Computed values

| Crystal | Symmetry | Method | Remark | Result |
|---|---|---|---|---|
| Sr2In2O5 | C2/m | SevenNet-0 (machine-learned potential) | - | Hill-averaged shear modulus G_H 41.91 GPa; polycrystalline Young's modulus (Hill) 111.4 GPa; Poisson's ratio (Hill) 0.329; longitudinal sound velocity v_l (polycrystalline) 5.307 km/s; aggregate shear-wave velocity V_S 2.679 km/s; Debye temperature Θ_D from the average sound velocity 360.0 K |
| Ca2LaInSe2S2 | P2/m | MACE-MPA-0+D3(BJ) (machine-learned potential) | - | Hill-averaged shear modulus G_H 22.77 GPa; polycrystalline Young's modulus (Hill) 57.42 GPa; highest zone-center phonon frequency of the computed cell 216.5 1/cm; energy of mixing ΔE_mix (reference states: Ca2LaInSe4 and Ca2LaInS4, both in space group P2/m) 10.81 meV/atom; Poisson's ratio (Hill) 0.261; longitudinal sound velocity v_l (polycrystalline) 3.988 km/s |
| Ba1 Mn1 P2 Ru1 | I-4m2 | SevenNet-l3i5 (machine-learned potential) | - | Hill-averaged shear modulus G_H 37.16 GPa; polycrystalline Young's modulus (Hill) 96.11 GPa; second-order elastic constant C11 141.1 GPa; second-order elastic constant C12 54.71 GPa; second-order elastic constant C13 53.60 GPa; second-order elastic constant C33 100.6 GPa |
| Ca1 Mo2 O8 Sr1 | I-4 | DFT-r2SCAN | - | Hill-averaged shear modulus G_H 37.82 GPa; polycrystalline Young's modulus (Hill) 97.77 GPa; energy of mixing ΔE_mix (reference states: SrMoO4 and CaMoO4, both in space group I41/a) 7.845 meV/atom; Poisson's ratio (Hill) 0.293; longitudinal sound velocity v_l (polycrystalline) 5.371 km/s; aggregate shear-wave velocity V_S 2.908 km/s |
| Ir2 Ru1 Si2 Ta1 | I4mm | MACE-MPA-0 (machine-learned potential) | - | Hill-averaged shear modulus G_H 106.0 GPa; polycrystalline Young's modulus (Hill) 284.9 GPa; highest zone-center phonon frequency of the computed cell 389.9 1/cm; energy of mixing ΔE_mix (reference states: TaRu3Si2 and TaIr3Si2, both in space group P4/mmm) -40.32 meV/atom; Poisson's ratio (Hill) 0.344; longitudinal sound velocity v_l (polycrystalline) 5.563 km/s |
| Mg1 Ni2 Sc3 | P4/mmm | SevenNet-l3i5 (machine-learned potential) | - | Hill-averaged shear modulus G_H 21.30 GPa; polycrystalline Young's modulus (Hill) 57.89 GPa; second-order elastic constant C11 120.2 GPa; second-order elastic constant C12 57.28 GPa; second-order elastic constant C13 56.44 GPa; second-order elastic constant C33 67.45 GPa |
| Co2 Ir1 Ru2 | R3m | PET-OMat-S (machine-learned potential) | - | Hill-averaged shear modulus G_H 149.6 GPa; polycrystalline Young's modulus (Hill) 369.4 GPa; second-order elastic constant C11 472.9 GPa; second-order elastic constant C12 140.3 GPa; second-order elastic constant C13 99.75 GPa; second-order elastic constant C33 464.9 GPa |
| L12 ZnPt3 | Pm-3m | PET-OMat-S (machine-learned potential) | - | Hill-averaged shear modulus G_H 58.07 GPa; polycrystalline Young's modulus (Hill) 158.3 GPa; second-order elastic constant C11 242.1 GPa; second-order elastic constant C12 168.5 GPa; second-order elastic constant C44 78.87 GPa; Poisson's ratio (Hill) 0.363 |
| Cu1 Pt2 Ti1 | I4/mmm | PET-OMat-S (machine-learned potential) | - | Hill-averaged shear modulus G_H 88.58 GPa; polycrystalline Young's modulus (Hill) 232.0 GPa; second-order elastic constant C11 276.0 GPa; second-order elastic constant C12 171.9 GPa; second-order elastic constant C13 159.9 GPa; second-order elastic constant C33 290.4 GPa |
| Bi1 Ge1 Na1 Te3 | P3m1 | MACE-MPA-0 (machine-learned potential) | - | Hill-averaged shear modulus G_H 15.88 GPa; polycrystalline Young's modulus (Hill) 40.62 GPa; second-order elastic constant C11 57.26 GPa; second-order elastic constant C12 18.85 GPa; second-order elastic constant C13 20.52 GPa; second-order elastic constant C33 43.22 GPa |
| Ca2Ag | I4/mcm | PET-OMAD-S (machine-learned potential) | - | Hill-averaged shear modulus G_H 16.09 GPa; polycrystalline Young's modulus (Hill) 40.88 GPa; second-order elastic constant C11 52.46 GPa; second-order elastic constant C12 21.29 GPa; second-order elastic constant C13 19.11 GPa; second-order elastic constant C33 44.19 GPa |
| Hf2 Pt1 Se4 Te2 | Cm | PET-MAD-S 1.6+D3(BJ) (machine-learned potential) | doubtful: the cell is unstable against strain in DFT | Hill-averaged shear modulus G_H 20.32 GPa; polycrystalline Young's modulus (Hill) 50.54 GPa; Poisson's ratio (Hill) 0.244 |